Simulation summary

| crystal | system | theory | remark | result |
|---|---|---|---|---|
| cyclo[CH(SiI3)CHCHCHCH] adsorbed on Ni/Si-terminated NiSi(111) | - | RPBE//rev-vdW-DF2 | the same calculation in rev-vdW-DF2 missed its lab check | binding energy to the surface (negative if bound) -0.52 eV; formation energy relative to HI(g), SiH$_4$(g), CH$_4$(g) and H$_2$(g) 4.35 eV |
| HNMe2 adsorbed on hydroxylated monoclinic ZrO2(-111), with 4.5 bridging OH per nm² | coverage 0.75 per nm², intact | ωB97M-V//r²SCAN+rVV10 | not checked against measurements | ΔE$_{ads}$ (negative means binding) -1.44 eV |
| Mo((CH3)3CN)2(N(CH3)2)2 adsorbed on Mo(110) precovered with 1.7 N(CH3)2 per nm² | 1.75 nm² cell | r²SCAN+rVV10//rev-vdW-DF2 | the same calculation in rev-vdW-DF2 missed its lab check on clean surfaces | binding energy to the surface (negative if bound) -4.65 eV; ΔΔE_ads vs. clean surface (positive = weaker binding) 0.63 eV |
| atomic O adsorbed on bare α-quartz SiO2(0001), closed by siloxane bridges | coverage 0.70 per nm² | rev-vdW-DF2//r²SCAN+rVV10 | not checked against measurements | ΔE$_{ads}$ (negative means binding) -0.12 eV; adsorption energy relative to ½ O$_2$ 2.96 eV |
| RuCpEt(CO)2 adsorbed on amorphous Si3N4 with 4.3 NH2 and 4.3 NH per nm² | coverage 0.86 per nm², intact | r²SCAN+rVV10 | not checked against measurements; one small patch, and a learned potential made the glass; the surface is metastable, as it has a lower form; at best metastable, as a reacted form is lower in r2SCAN+rVV10 | ΔE$_{ads}$ (negative means binding) -0.82 eV |
| CH4 adsorbed on Si(100)-(2×1), with one NH2 and one H on each dimer, and every NH2 on the same side of the row | coverage 0.85 per nm², intact | rev-vdW-DF2//r²SCAN+rVV10 | not checked against measurements | ΔE$_{ads}$ (negative means binding) -0.12 eV |
| AlMe3 adsorbed on a free monolayer of MoSe2 | coverage 0.66 per nm², intact | ωB97M-V//r²SCAN+rVV10 | not checked against measurements; counts from the monomer, though the vapour can be largely dimers | ΔE$_{ads}$ (negative means binding) -0.63 eV |
| AlHF2 adsorbed on Ir(111) | - | RPBE//rev-vdW-DF2 | the same calculation in rev-vdW-DF2 missed its lab check; a bond is so stretched that an adsorbate may be little more than its pieces | binding energy to the surface (negative if bound) -1.95 eV; formation energy, ΔE$_{form}$, using solid Al, HF gas and H$_2$ gas as references -4.03 eV |
| Ru(C2H5)Cp(CO)2 adsorbed on Ru(0001) precovered with 7.5 O per nm² | 1.59 nm² cell | r²SCAN+rVV10//rev-vdW-DF2 | the same calculation in rev-vdW-DF2 missed its lab check on clean surfaces; an adsorbed state may be short-lived | binding energy to the surface (negative if bound) -2.23 eV; ΔΔE_ads vs. clean surface (positive = weaker binding) 1.08 eV |
| N$_2$O adsorbed on the hydroxylated α-Al$_2$O$_3$ (0001) surface (15.3 bridging OH nm⁻²) | coverage 0.73 per nm², intact | RPBE-D3//r²SCAN+rVV10 | not checked against measurements | ΔE$_{ads}$ (negative means binding) -0.33 eV |
| adsorption structure of MoF$_6$ on bare, non-hydroxylated m-HfO$_2$($\bar{1}$11) | coverage 0.76 per nm², intact | RPA+rSE@PBEsol//r²SCAN+rVV10 | not checked against measurements; at best metastable, as a reacted form is lower in r2SCAN+rVV10 | ΔE$_{ads}$ (negative means binding) -2.37 eV |
| pyridine adsorbed on a free monolayer of h-BN | coverage 0.74 per nm², intact | RPBE-D3//r²SCAN+rVV10 | not checked against measurements | ΔE$_{ads}$ (negative means binding) -0.40 eV |